Computed values

| formula | symmetry | theory | electron-phonon mass enhancement parameter λ | electronic mean free path at room temperature [nm] |
|---|---|---|---|---|
| Nb2CN | Amm2 | r2SCAN meta-GGA | 0.633 | 3.317 |